Simulation summary

orthorhombic Ta1 Ti1 W5 in Fmm2 by r2SCAN meta-GGA -> density 16.83 g/cm³, mean distance to the nearest neighbour 2.732 Å, lattice constant a 3.182 Å, lattice constant b 4.524 Å, lattice constant c 31.47 Å, mean distance from the Ti site to its 8 nearest neighbours 2.760 Å
tetragonal Co2 Ni1 Ru2 in I4mm by DFT (PBEsol) -> density 10.93 g/cm³, mean distance to the nearest neighbour 2.498 Å, lattice constant a 2.552 Å, lattice constant c 17.68 Å, mean distance from the Ni site to its 12 nearest neighbours 2.530 Å